Relaxed structures from a DFT study of these cases:
- the reaction Zr(acac)3* + F* + Hacac(g) → Zr(acac)4* + HF(g) at a top Zr atom (originally bonded to 6 F) on amorphous ZrF4
- the reaction Zr(acac)4* → Zr vacancy + Zr(acac)4(g) at a top Zr atom (originally bonded to 6 F) on amorphous ZrF4
- the reaction Zr* + 4 F* → Zr vacancy + ZrF4(g) at a top Zr atom (originally bonded to 6 F) on amorphous ZrF4
- the reaction Zr* + 4 F* + 4 Hacac(g) → Zr vacancy + Zr(acac)4(g) + 4 HF(g) at a top Zr atom (originally bonded to 6 F) on amorphous ZrF4
- the reaction Zr(acac)3* + F* + Sn(acac)2(g) → Zr(acac)4* + SnF(acac)(g) at a top Zr atom (originally bonded to 6 F) on amorphous ZrF4
- the reaction Zr* + 4 F* + 4 Sn(acac)2(g) → Zr vacancy + Zr(acac)4(g) + 4 SnF(acac)(g) at a top Zr atom (originally bonded to 6 F) on amorphous ZrF4
- a top Zr atom (originally bonded to 6 F) carrying 3 acac (the surface has 3 F fewer) on amorphous ZrF4
- a top Zr atom (originally bonded to 6 F) carrying 4 acac (the surface has 4 F fewer) on amorphous ZrF4

They can include metastable forms and reference structures, such as a clean host or a free molecule. Learned potentials proposed many of the starting structures, and made any amorphous part.

A slab (C20F80H28O8Zr21), relaxed in r2SCAN+rVV10 with the first 29 atoms held:
157
Lattice="11.8 0 0 0 11.8 0 0 0 32.5" pbc="T T F"
F 5.17 3.667 6
F 0.532 4.225 6.299
F 5.885 0.834 6.603
F 3.021 1.759 6.646
F 0.841 9.251 6.901
F 9.832 0.775 7.142
Zr 4.769 2.257 7.186
F 8.232 7.753 7.41
F 10.081 3.403 7.685
F 5.358 6.38 7.696
F 0.776 6.566 7.722
Zr 11.765 4.638 8.037
F 10.121 5.927 7.964
F 6.467 2.883 8.49
F 3.026 7.664 8.563
Zr 1.106 8.451 8.568
F 0.235 2.608 8.72
F 3.941 3.478 8.74
F 10.767 8.273 8.673
F 2.725 10.107 8.707
Zr 10.246 1.605 8.767
F 4.37 0.72 8.857
F 1.751 4.505 8.991
F 11.655 0.06 9.06
Zr 8.93 7.241 9.077
F 4.989 9.115 9.229
Zr 4.928 7.051 9.395
F 8.822 0.213 9.552
F 8.221 5.291 9.582
F 6.932 7.469 9.707
F 8.898 2.817 9.788
F 8.544 9.3 9.77
Zr 4.131 10.902 9.934
F 6.308 10.945 10.035
F 11.141 4.879 10.074
F 5.787 5.24 10.098
F 0.645 9.7 10.09
F 0.777 7.133 10.246
Zr 7.031 3.548 10.327
F 3.46 5.946 10.263
F 2.242 11.678 10.542
Zr 3.098 3.932 10.648
F 10.863 1.389 10.84
F 2.152 2.309 10.868
F 5.018 3.121 10.932
F 9.928 7.1 10.897
F 7.028 1.697 11.031
Zr 8.101 10.823 11.071
Zr 0.279 11.524 11.076
F 10.274 10.573 11.179
F 3.537 9.593 11.379
F 1.437 4.819 11.463
F 5.052 7.618 11.474
F 4.512 0.309 11.556
Zr 11.598 6.082 11.816
F 7.618 4.141 12.14
F 2.436 7.428 12.254
F 8.888 0.371 12.389
F 9.993 4.96 12.447
F 8.253 9.238 12.351
F 0.858 10.2 12.526
F 6.589 11.125 12.495
F 0.633 0.866 12.683
F 3.63 4.334 12.658
F 11.553 7.996 12.742
F 8.195 6.725 13.077
Zr 3.925 8.33 13.075
F 0.41 5.676 13.541
Zr 5.186 0.503 13.611
F 3.081 0.806 13.603
F 5.096 2.488 13.593
F 4.429 10.303 13.606
F 0.742 3.131 13.744
F 6.013 8.415 13.796
F 9.085 2.618 13.858
F 4.281 6.565 13.902
F 6.199 4.849 14.048
F 10.588 10.873 13.96
Zr 8.456 4.794 14.076
F 7.1 1.018 14.323
F 2.353 8.996 14.268
Zr 7.974 8.376 14.398
Zr 0.226 9.319 14.384
Zr 9.18 0.628 14.479
F 8.207 10.526 14.527
Zr 1.384 1.558 14.572
F 9.989 8.462 14.643
Zr 4.318 4.461 14.762
F 11.067 1.334 14.912
F 1.197 11.253 14.858
F 2.964 2.862 15.002
F 10.069 5.274 14.968
F 2.437 5.365 15.017
F 0.659 7.447 15.191
F 7.882 6.525 15.359
F 4.856 0.221 15.473
F 7.957 3.88 15.712
O 5.215 3.243 16.153
O 4.865 5.863 16.229
F 7.396 8.81 16.179
F 11.671 9.666 16.249
F 8.965 0.573 16.37
O 1.222 1.77 16.626
Zr 1.378 6.106 16.673
O 2.797 7.605 16.674
H 3.212 10.239 16.72
O 0.165 4.414 16.87
H 6.349 0.943 17.029
H 7.059 5.113 17.239
H 9.561 5.305 17.242
C 5.411 6.471 17.188
H 7.323 2.371 17.264
C 5.238 2.721 17.316
O 2.867 4.51 17.277
C 3.709 8.266 17.297
O 11.405 7.071 17.395
C 0.317 1.543 17.512
C 11.036 3.802 17.498
H 0.324 11.222 17.485
C 6.423 1.863 17.612
C 4.935 7.725 17.634
C 3.354 9.675 17.648
H 9.071 7.887 17.735
C 11.109 2.445 17.837
H 9.879 9.435 17.755
C 6.572 5.84 17.883
C 9.874 4.595 18.004
C 0.404 0.232 18.215
C 3.118 3.721 18.237
H 7.283 6.596 18.213
H 5.602 8.316 18.247
H 2.396 9.69 18.173
H 4.127 10.165 18.235
C 4.251 2.893 18.286
H 9.046 3.947 18.281
C 9.771 8.496 18.306
C 11.104 7.832 18.36
H 10.32 2.07 18.474
H 1.397 0.153 18.667
H 6.497 1.615 18.669
H 6.186 5.329 18.773
O 1.743 6.423 18.752
H 10.192 5.164 18.885
H 11.437 0.12 18.979
H 4.378 2.318 19.194
H 1.204 3.993 19.194
H 9.379 8.718 19.299
C 2.209 3.665 19.437
C 0.171 8.039 19.449
C 1.334 7.3 19.596
H 2.181 2.655 19.846
H 2.602 4.332 20.208
H 11.679 8.725 20.231
H 3.218 7.707 20.476
C 2.205 7.466 20.804
H 2.262 6.519 21.345
H 1.839 8.241 21.475

A slab (C20F80H28O8Zr21), relaxed in r2SCAN+rVV10 with the first 29 atoms held:
157
Lattice="11.8 0 0 0 11.8 0 0 0 32.5" pbc="T T F"
F 5.17 3.667 6
F 0.532 4.225 6.299
F 5.885 0.834 6.603
F 3.021 1.759 6.646
F 0.841 9.251 6.901
F 9.832 0.775 7.142
Zr 4.769 2.257 7.186
F 8.232 7.753 7.41
F 10.081 3.403 7.685
F 5.358 6.38 7.696
F 0.776 6.566 7.722
Zr 11.765 4.638 8.037
F 10.121 5.927 7.964
F 6.467 2.883 8.49
F 3.026 7.664 8.563
Zr 1.106 8.451 8.568
F 0.235 2.608 8.72
F 3.941 3.478 8.74
F 10.767 8.273 8.673
F 2.725 10.107 8.707
Zr 10.246 1.605 8.767
F 4.37 0.72 8.857
F 1.751 4.505 8.991
F 11.655 0.06 9.06
Zr 8.93 7.241 9.077
F 4.989 9.115 9.229
Zr 4.928 7.051 9.395
F 8.822 0.213 9.552
F 8.221 5.291 9.582
F 6.93 7.471 9.713
F 8.884 2.808 9.786
F 8.548 9.297 9.77
Zr 4.14 10.903 9.94
F 6.319 10.94 10.039
F 11.14 4.897 10.066
F 5.796 5.238 10.09
F 0.654 9.707 10.089
F 3.459 5.924 10.23
Zr 7.017 3.547 10.32
F 0.782 7.144 10.261
Zr 3.052 3.916 10.595
F 2.262 11.657 10.568
F 10.878 1.39 10.849
F 2.125 2.282 10.813
F 4.987 3.138 10.939
F 9.937 7.123 10.896
F 6.996 1.704 11.041
Zr 8.124 10.822 11.072
Zr 0.293 11.524 11.105
F 10.285 10.569 11.173
F 1.408 4.806 11.446
F 3.574 9.597 11.402
F 5.026 7.561 11.486
F 4.546 0.315 11.558
Zr 11.599 6.097 11.841
F 7.631 4.106 12.135
F 2.472 7.414 12.262
F 8.912 0.381 12.372
F 9.981 5.009 12.447
F 8.275 9.24 12.359
F 0.844 10.182 12.542
F 6.618 11.105 12.496
F 3.578 4.402 12.579
F 0.69 0.864 12.706
F 11.558 7.987 12.801
F 8.169 6.754 13.063
Zr 3.94 8.345 13.095
Zr 5.269 0.529 13.609
F 3.174 0.837 13.614
F 0.428 5.69 13.564
F 4.483 10.33 13.627
F 5.149 2.566 13.675
F 1.182 3.135 13.72
F 6.005 8.37 13.727
F 9.176 2.639 13.853
F 6.076 5.002 13.873
Zr 8.368 4.827 14.038
F 10.639 10.92 13.969
F 4.164 6.602 14.086
F 7.178 1.061 14.229
F 2.394 9.013 14.268
Zr 7.972 8.414 14.389
Zr 9.27 0.676 14.464
Zr 0.257 9.297 14.457
F 8.268 10.557 14.54
Zr 1.506 1.512 14.641
Zr 4.197 4.477 14.576
F 9.976 8.456 14.675
F 11.195 1.407 14.91
F 1.273 11.215 14.867
F 9.973 5.14 14.991
F 3.253 2.762 15.246
F 2.408 5.156 15.247
F 7.868 6.552 15.359
F 0.764 7.529 15.36
F 4.999 0.262 15.47
F 7.623 3.801 15.496
F 7.192 8.878 16.075
H 4.597 9.649 16.204
F 8.979 0.731 16.335
O 5.003 4.965 16.334
F 11.558 9.769 16.255
O 3.165 7.188 16.493
O 1.45 1.649 16.665
O 0.272 4.295 16.7
C 4.166 7.739 17.029
Zr 1.37 6.128 17.068
C 4.174 9.232 17.125
H 9.104 3.754 17.154
C 5.586 5.691 17.231
H 3.156 9.608 17.222
C 11.192 3.664 17.363
H 9.872 5.34 17.374
O 11.276 7.089 17.4
C 5.269 7.008 17.509
C 0.574 1.46 17.603
H 8.833 7.539 17.552
H 9.334 9.225 17.565
H 3.816 2.404 17.701
H 6.808 4.007 17.729
C 9.885 4.303 17.686
H 7.64 5.552 17.667
H 0.567 11.14 17.698
C 11.365 2.353 17.872
O 2.781 4.797 17.899
H 4.811 9.589 17.933
C 6.718 5.06 17.974
H 5.988 7.544 18.113
C 9.383 8.284 18.122
C 10.818 7.895 18.261
C 0.721 0.19 18.369
H 10.596 2.014 18.554
O 1.855 7.604 18.553
H 1.747 0.128 18.743
C 3.939 2.89 18.671
H 4.923 3.358 18.669
C 2.87 3.923 18.829
H 9.677 4.216 18.755
H 6.598 5.209 19.048
O 0.506 5.478 19.062
H 8.914 8.451 19.092
H 0.021 0.127 19.199
C 11.59 8.473 19.282
C 1.164 8.32 19.357
H 3.899 2.145 19.464
C 2.025 3.903 19.932
H 2.738 9.633 19.923
C 0.881 4.708 19.989
H 11.102 9.148 19.971
C 1.962 9.036 20.406
H 2.208 3.191 20.725
H 10.898 4.023 20.918
H 2.472 8.298 21.029
H 1.344 9.676 21.032
C 11.77 4.628 21.182
H 11.409 5.627 21.427
H 0.456 4.177 22.045

A slab (C20F80H28O8Zr21), relaxed in r2SCAN+rVV10 with the first 29 atoms held:
157
Lattice="11.8 0 0 0 11.8 0 0 0 32.5" pbc="T T F"
F 5.17 3.667 6
F 0.532 4.225 6.299
F 5.885 0.834 6.603
F 3.021 1.759 6.646
F 0.841 9.251 6.901
F 9.832 0.775 7.142
Zr 4.769 2.257 7.186
F 8.232 7.753 7.41
F 10.081 3.403 7.685
F 5.358 6.38 7.696
F 0.776 6.566 7.722
Zr 11.765 4.638 8.037
F 10.121 5.927 7.964
F 6.467 2.883 8.49
F 3.026 7.664 8.563
Zr 1.106 8.451 8.568
F 0.235 2.608 8.72
F 3.941 3.478 8.74
F 10.767 8.273 8.673
F 2.725 10.107 8.707
Zr 10.246 1.605 8.767
F 4.37 0.72 8.857
F 1.751 4.505 8.991
F 11.655 0.06 9.06
Zr 8.93 7.241 9.077
F 4.989 9.115 9.229
Zr 4.928 7.051 9.395
F 8.822 0.213 9.552
F 8.221 5.291 9.582
F 6.926 7.447 9.728
F 8.484 9.276 9.657
F 8.881 2.804 9.785
Zr 4.109 10.91 9.948
F 6.304 10.972 9.998
F 11.183 4.929 10.077
F 5.793 5.228 10.093
F 0.655 9.696 10.092
F 3.457 5.915 10.211
F 0.812 7.138 10.245
Zr 7.017 3.544 10.316
F 2.235 11.654 10.538
Zr 3.059 3.918 10.586
F 2.133 2.292 10.74
F 10.866 1.37 10.881
F 4.977 3.145 10.949
F 9.973 7.107 10.902
F 10.232 10.484 10.926
F 6.963 1.715 11.039
Zr 8.104 10.77 11.006
Zr 0.24 11.488 11.146
F 3.642 9.565 11.413
F 1.422 4.814 11.509
F 5.047 7.501 11.514
F 4.549 0.299 11.582
Zr 11.67 6.161 11.846
F 7.742 4.079 12.109
F 2.512 7.341 12.159
F 8.257 9.119 12.241
F 8.83 0.339 12.3
F 10.142 4.982 12.501
F 1.183 10.199 12.458
F 6.574 10.951 12.464
F 0.93 0.947 12.605
F 3.592 4.355 12.61
F 11.619 8.168 12.651
F 8.24 6.642 13.01
Zr 3.911 8.276 13.096
F 10.881 11.136 13.117
Zr 5.335 0.427 13.612
F 0.496 6.001 13.638
F 3.256 0.779 13.651
F 5.229 2.507 13.694
F 4.441 10.237 13.689
F 9.23 2.55 13.809
F 1.27 3.218 13.762
F 6.126 4.966 13.818
F 6.01 8.278 13.785
Zr 8.487 4.716 14.019
F 4.107 6.519 14.131
F 7.234 0.934 14.161
F 2.274 8.781 14.209
Zr 0.145 9.55 14.238
Zr 8.012 8.319 14.284
F 8.382 10.466 14.335
Zr 9.389 0.544 14.407
Zr 4.32 4.38 14.542
F 10.041 8.437 14.491
Zr 1.588 1.535 14.569
F 11.297 1.404 14.764
F 1.292 11.197 14.787
F 10.06 4.967 15.046
F 3.35 2.674 15.256
F 7.976 6.466 15.299
F 7.627 3.71 15.428
F 2.477 4.934 15.368
F 10.633 10.788 15.406
F 5.091 0.171 15.483
F 0.481 8.799 15.96
F 7.483 8.821 16.056
F 8.909 0.911 16.201
O 5.072 4.993 16.308
H 3.024 9.474 16.315
O 1.592 1.313 16.619
O 0.394 3.776 16.693
O 2.929 6.944 16.696
C 3.927 7.668 16.992
H 9.191 3.364 17.099
C 5.636 5.841 17.105
C 3.7 9.142 17.103
H 4.627 9.713 17.077
C 11.269 3.149 17.317
H 7.389 4.648 17.271
Zr 1.716 5.32 17.342
C 5.194 7.143 17.294
H 10.25 8.898 17.266
H 0.778 10.662 17.337
H 10.041 4.896 17.403
H 9.483 7.323 17.362
C 0.662 0.981 17.454
H 4.198 1.489 17.534
O 0.033 6.514 17.494
C 11.396 1.812 17.737
C 9.997 3.845 17.661
H 5.905 7.823 17.742
O 3.176 3.978 17.935
C 6.811 5.343 17.871
C 10.085 8.037 17.922
H 3.18 9.332 18.049
C 0.802 11.445 18.099
H 5.347 2.639 18.173
H 7.43 6.166 18.222
H 10.581 1.404 18.318
C 11.408 7.44 18.267
C 4.454 2.066 18.429
H 1.782 11.393 18.583
C 3.315 2.978 18.728
H 9.78 3.712 18.724
H 6.426 4.807 18.747
H 9.552 8.385 18.806
H 0.017 11.261 18.831
O 2.252 6.524 19.087
H 4.662 1.379 19.247
O 0.868 4.415 19.194
C 0.338 7.896 19.366
C 1.617 7.434 19.703
C 2.435 2.743 19.777
C 1.26 3.491 19.962
H 11.705 8.68 19.971
H 2.638 1.923 20.452
H 3.331 8.354 20.565
H 11.251 2.697 20.727
C 2.337 8.031 20.879
C 0.354 3.174 21.116
H 1.797 8.867 21.318
H 0.046 4.102 21.599
H 2.482 7.257 21.636
H 0.819 2.51 21.842
